Computed values

Hf3TaRh2(110) surface (P4/mmm), 4.6 Å thin film / r2SCAN / workfunction: 3.98 eV
SrCuRhSb2(100) surface (P4/nmm), 9.1 Å thin film / v2-sregTM / workfunction: 4.02 eV
Pt3Zn2, (0001) surface slab, approx. thickness: 11 Å, orientation: {111} (parent cubic basis), substitution: Ni for outermost Pt / LDA+SOC / workfunction: 4.95 eV
TiAuZn2, (110) surface slab, film thickness ~9 Å / HSEsol / workfunction: 4.65 eV
LaZnGa3 (P21/m), (001) surface, 11.4 Å film / HSE06 / workfunction: 4.50 eV
Nb5TiC6(010) surface (C2/m), 4.7 Å thin film / BEEF-vdW / workfunction: 4.24 eV
Ga2S2Te, two-dimensional crystal / r2SCAN / workfunction: 5.48 eV
Nb2Sn (I4/mmm), (001) surface, 18.1 Å film / PBEsol / workfunction: 3.83 eV
TaMoS3Se (Cm), sheet, 3 layers / MVS (remark: doubtful) / workfunction: 6.08 eV
Hf2AsP (P63/mmc), (11-20) surface, 3.7 Å film / HSE06 / workfunction: 4.60 eV
MnAlTe4 (P2/m), two-dimensional crystal, N = 2 layers / HSE06 (remark: doubtful: this k-mesh is coarse for a metal) / workfunction: 5.44 eV
HfZrS2Te2, sheet / vdW-DF2 / workfunction: 5.28 eV
CaIr2In7(100) surface (I4/mmm), 9.1 Å thin film / r2SCAN+SOC / workfunction: 4.09 eV
TaNi4Ga(010) surface (C2/m), 3.9 Å thin film / PBEsol / workfunction: 4.80 eV
Ca3LaGe2(110) surface (Pmc21), 12.7 Å thin film / PBEsol / workfunction: 3.35 eV
Rh2AgSn2 (P4/mbm), (100) surface, 11.3 Å film / AM05 / workfunction: 4.26 eV
Rh3Ga, (111) surface slab, film thickness ~13 Å / HSE12s / workfunction: 4.90 eV
RuO2 (P42/mnm), (100) surface, 4.5 Å film / PBEsol / workfunction: 5.42 eV; vs measured: RuO2 (P42/mnm): work function = 5 eV (approximate, electrode)
ZrNb2C2, (100) surface slab, about 10 Å thick, orientation given in the ordered crystal's axes, with silicon in place of the outermost carbon / r2SCAN / workfunction: 4.59 eV
MgInBi(110) surface (F-43m), 7.4 Å thin film / SG4 / workfunction: 3.88 eV
TaPt2(001) surface (Cmcm), 9.5 Å thin film / r2SCAN / workfunction: 4.94 eV
V2CS2 (P-3m1), two-dimensional crystal, N = 3 layers / rMS-RPBEl / workfunction: 5.33 eV
Cr2Ta2C3 (C2/m), (001) surface, 9.7 Å film / PBEsol / workfunction: 4.31 eV
PbSnSe2 (R3m), two-dimensional crystal, N = 2 layers / rVV10 (remark: doubtful) / workfunction: 5.53 eV
CaY2Te3 (P-3m1), (11-20) surface, 4.4 Å film / PBEsol / workfunction: 3.03 eV
FeCo4Ni8(100) surface (C2/m), 3.9 Å thin film / AM05 / workfunction: 3.91 eV
Pd3InSn2(100) surface (Cmcm), 12.2 Å thin film / PBEsol / workfunction: 4.55 eV
WCoPt(010) surface (Imm2), 9.2 Å thin film / r2SCAN / workfunction: 4.78 eV
Ag3Sn4(001) surface (C2/m), 5.5 Å thin film / HSE12s / workfunction: 4.35 eV
Ga, (010) film, about 12 Å thick / PBEsol+D4 / workfunction: 4.42 eV
MnCo4Al5(110) surface (P4/mmm), 4.0 Å thin film / HISS (remark: doubtful) / workfunction: 4.30 eV
CoNi2Se4(001) surface (C2/m), 10.6 Å thin film / HSE06 / workfunction: 5.26 eV